First-principles data

compound, space group, method, maximum local magnetic moment [Bohr magnetons], μ_0M_s [T], FM stabilisation energy against the most favourable competing order [meV per magnetic atom]
Cu3Al2W2O12, Pn-3, r2SCAN+U, 0.69, 0.00, -1